Calculated properties

* clean Cu<sub>2</sub>O(111) surface, ordered monolayer of the phosphonic acid C6H2F5O3P (R-PO(OH)2 → RPO3H* + H*, R = pentafluorophenyl, H* on a surface anion): optB88-vdW on rev-vdW-DF2 geometries (remark: not checked against measurements; a non-stoichiometric surface may be more stable; a small difference, which magnifies errors; at one density or more, includes a rearrangement of the surface; at one density or more, a proton has passed between the heads, so the equation gives their average form) ΔE per added molecule (2.15 → 3.23 molecules/nm², ΔE < 0 favorable) -3.4 eV
* bare Ru(0001), inhibitor layer of benzaldehyde (bound by benzaldehyde → C7H5O* + ½ H2), 1.57 nm² cell: r²SCAN+rVV10 (remark: this method missed its lab check on layers' densities and losses) coverage-dependent reaction energy per added molecule (0 to 0.6 molecules per nm²) -3.29 eV, coverage-dependent reaction energy per added molecule (0.6 to 1.3 molecules per nm²) -3.29 eV, coverage-dependent reaction energy per added molecule (1.3 to 1.9 molecules per nm²) -3.22 eV, coverage-dependent reaction energy per added molecule (1.9 to 2.5 molecules per nm²) -1.44 eV, coverage-dependent reaction energy per added molecule (2.5 to 3.2 molecules per nm²) 0.05 eV
* amorphous HfO<sub>2</sub> with 6.7 OH/nm², inhibitor layer of methanethiol (bound by MeSH + OH* → CH3S* + H2O), 1.19 nm² cell: ωB97M-V//r²SCAN+rVV10 (remark: r2SCAN+rVV10 missed its lab check on layers' densities and losses; one patch of a glass that a learned potential made) coverage-dependent reaction energy per added molecule (0 to 0.8 molecules per nm²) 0.08 eV, coverage-dependent reaction energy per added molecule (0.8 to 1.7 molecules per nm²) 0.10 eV, coverage-dependent reaction energy per added molecule (1.7 to 2.5 molecules per nm²) -0.10 eV, coverage-dependent reaction energy per added molecule (2.5 to 3.3 molecules per nm²) 0.31 eV, coverage-dependent reaction energy per added molecule (3.3 to 4.2 molecules per nm²) 0.61 eV
* dried amorphous SiO<sub>2</sub> with 1.4 × 10¹⁴ free OH/cm² and strained, exposed surface Si, inhibitor layer of aniline (bound by aniline → C6H6N* + H*, opening a bond of the surface), 1.45 nm² cell: rev-vdW-DF2//r²SCAN+rVV10 (remark: r2SCAN+rVV10 missed its lab check on layers' densities and losses; one more molecule would fit; one patch of a glass that a learned potential made; sensitive to the site; the slab has a lower form) coverage-dependent reaction energy per added molecule (0.7 to 1.4 molecules per nm²) -1.52 eV, coverage-dependent reaction energy per added molecule (1.4 to 2.1 molecules per nm²) -0.91 eV
* Mo(110) (clean surface), ordered monolayer of the alkyne C8H6 (R-C≡CH → RCC* + ½ H2, R = phenyl): r²SCAN+rVV10 on rev-vdW-DF2 geometries (remark: not checked against measurements; a small difference, which magnifies errors) ΔE per added molecule (3.58 → 4.09 molecules/nm², ΔE < 0 favorable) -3.6 eV, ΔE per added molecule (4.09 → 4.77 molecules/nm², ΔE < 0 favorable) -3.6 eV
* Cu(100) (clean surface), ordered monolayer of the alkyne C20H38 (R-C≡CH → RCC* + ½ H2, R = octadecyl): BEEF-vdW on rev-vdW-DF2 geometries (remark: not checked against measurements; a small difference, which magnifies errors) ΔE per added molecule (3.94 → 4.51 molecules/nm², ΔE < 0 favorable) -1.1 eV, ΔE per added molecule (4.51 → 5.26 molecules/nm², ΔE < 0 favorable) -0.8 eV
* Ge(100)-(2×1):H with one H per dimer atom, inhibitor layer of (dimethylamino)trimethylsilane (bound by SiMe3(NMe2) + H* → SiC3H9* + C2H7N), 1.28 nm² cell: rev-vdW-DF2//r²SCAN+rVV10 (remark: r2SCAN+rVV10 missed its lab check on layers' densities and losses; the full layer is unfavourable at 200 °C and 100 Pa; this layer may not form) coverage-dependent reaction energy per added molecule (2.3 to 3.1 molecules per nm²) 0.39 eV, coverage-dependent reaction energy per added molecule (3.1 to 3.9 molecules per nm²) 2.45 eV
* bare (0001) face of cobalt, inhibitor layer of butanal (bound by butanal → C4H7O* + ½ H2), 1.47 nm² cell: rev-vdW-DF2//r²SCAN+rVV10 (remark: r2SCAN+rVV10 missed its lab check on layers' densities and losses) coverage-dependent reaction energy per added molecule (4.1 to 4.8 molecules per nm²) -0.86 eV, coverage-dependent reaction energy per added molecule (4.8 to 5.4 molecules per nm²) -0.53 eV, coverage-dependent reaction energy per added molecule (5.4 to 6.1 molecules per nm²) -0.21 eV, coverage-dependent reaction energy per added molecule (6.1 to 6.8 molecules per nm²) 1.33 eV
* clean TiN(100) surface, ordered monolayer of the carboxylic acid C11H5F17O2 (R-COOH → RCOO* + ½ H2, R = 1H,1H,2H,2H-perfluorodecyl): BEEF-vdW on rev-vdW-DF2 geometries (remark: not checked against measurements; a small difference, which magnifies errors) ΔE per added molecule (2.80 → 3.20 molecules/nm², ΔE < 0 favorable) -3.1 eV, ΔE per added molecule (3.20 → 3.74 molecules/nm², ΔE < 0 favorable) -2.2 eV
* Au(111) (clean surface), ordered monolayer of the thiol C6HF5S (R-SH → RS* + ½ H2, R = pentafluorophenyl): BEEF-vdW on rev-vdW-DF2 geometries (remark: not checked against measurements; without the metal adatoms that real thiolates bind; without the herringbone reconstruction; a small difference, which magnifies errors) ΔE per added molecule (2.75 → 3.43 molecules/nm², ΔE < 0 favorable) -0.6 eV, ΔE per added molecule (3.43 → 3.92 molecules/nm², ΔE < 0 favorable) 1.6 eV
* OH-terminated disordered RuO<sub>2</sub> layer on Ru(0001) at 3.8 OH/nm², modelling native ruthenium oxide, inhibitor layer of bis(dimethylamino)dimethylsilane (bound by SiMe2(NMe2)2 + H* → SiC4H12N* + C2H7N), 1.57 nm² cell: optB88-vdW//r²SCAN+rVV10 (remark: r2SCAN+rVV10 missed its lab check on layers' densities and losses; its electronic state is in doubt; one patch of a glass that a learned potential made) coverage-dependent reaction energy per added molecule (0 to 0.6 molecules per nm²) -1.38 eV, coverage-dependent reaction energy per added molecule (0.6 to 1.3 molecules per nm²) -1.37 eV, coverage-dependent reaction energy per added molecule (1.3 to 1.9 molecules per nm²) -1.00 eV, coverage-dependent reaction energy per added molecule (1.9 to 2.5 molecules per nm²) -0.29 eV
* pristine (001) facet of monoclinic-phase WO<sub>3</sub>, ordered monolayer of the amine C10H6F17N (R-NH2 → RNH2*, R = 1H,1H,2H,2H-perfluorodecyl): optB88-vdW on rev-vdW-DF2 geometries (remark: not checked against measurements; a small difference, which magnifies errors) ΔE per added molecule (1.84 → 3.69 molecules/nm², ΔE < 0 favorable) -2.7 eV
* adsorbate-free α-Al<sub>2</sub>O<sub>3</sub>(0001), ordered monolayer of the thiol C12H26S (R-SH → RS* + H*, R = dodecyl, H* on a surface anion): optB88-vdW on rev-vdW-DF2 geometries (remark: not checked against measurements; a small difference, which magnifies errors) ΔE per added molecule (2.56 → 3.41 molecules/nm², ΔE < 0 favorable) -2.8 eV, ΔE per added molecule (3.41 → 5.11 molecules/nm², ΔE < 0 favorable) -2.8 eV
* bare W(110), inhibitor layer of pyridine (bound by pyridine → C5H4N* + ½ H2), 1.48 nm² cell: r²SCAN+rVV10 (remark: this method missed its lab check on layers' densities and losses) coverage-dependent reaction energy per added molecule (4 to 4.7 molecules per nm²) -0.59 eV, coverage-dependent reaction energy per added molecule (4.7 to 5.4 molecules per nm²) 0.14 eV
* bare Ta(110), ordered monolayer of the phosphonic acid C6H7O3P (R-PO(OH)2 → RPO3H* + ½ H2, R = phenyl): optB88-vdW on rev-vdW-DF2 geometries (remark: not checked against measurements; a small difference, which magnifies errors; at one density or more, a proton has passed between the heads, so the equation gives their average form) ΔE per added molecule (4.35 → 5.21 molecules/nm², ΔE < 0 favorable) -1.6 eV
* hydroxylated m-ZrO<sub>2</sub>(-111) with 4.5 bridging OH/nm², inhibitor layer of ethanol (bound by EtOH + OH* → C2H5O* + H2O), 1.33 nm² cell: rev-vdW-DF2//r²SCAN+rVV10 (remark: r2SCAN+rVV10 missed its lab check on layers' densities and losses) coverage-dependent reaction energy per added molecule (0 to 0.8 molecules per nm²) -0.17 eV, coverage-dependent reaction energy per added molecule (0.8 to 1.5 molecules per nm²) -0.17 eV, coverage-dependent reaction energy per added molecule (1.5 to 2.3 molecules per nm²) -0.19 eV, coverage-dependent reaction energy per added molecule (2.3 to 3 molecules per nm²) -0.19 eV, coverage-dependent reaction energy per added molecule (3 to 3.8 molecules per nm²) -0.18 eV, coverage-dependent reaction energy per added molecule (3.8 to 4.5 molecules per nm²) -0.12 eV